## BaLa2Si2S2 (space group R-3m), (10-14) surface
DFT (r2SCAN) results
surface energy: 0.59 J/m2

## FeGeSi (space group Cmce, #64), wavelength: 940, thickness: 600, diameter: 5, bias: 1.2, gap: own, bands: semilocal
r²SCAN, with r²SCAN's spin-orbit correction results
theoretical band gap in the photodiode: 0.54 eV

## Cs6Sn43H6 (cesium tin hydride) (space group R32, #155)
DFT (r2SCAN) results
shear modulus: 15 GPa
Young's modulus: 37 GPa

## Sn2SeS (space group Pmc21, #26), temperature: 300
derived from AMSET without the carriers' screening of phonons (r²SCAN's bands fitted to HSE06's, with spin-orbit coupling), and from the phonons' Boltzmann equation (r²SCAN+rVV10) results
peak figure of merit with electrons at 900 K for the lattice scaled from 300 K: 1.27

## PtVB5P6O26 (space group P2)
hybrid DFT (HSE06) results
theoretical least direct gap: 2.17 eV

## SrCaF (strontium calcium fluoride) (space group P4/nmm, #129), (1 0 3)-oriented surface
DFT (r2SCAN) results
surface energy: 0.42 J/m2

## SrThOs2Ir2Si4 (space group P-4m2, #115)
DFT (r2SCAN) results
energy of formation: -0.88 eV/atom

## Ba-Au compound BaAu (space group Cmcm, #63)
DFT (r2SCAN) results
shear modulus: 12 GPa
Young's modulus: 33 GPa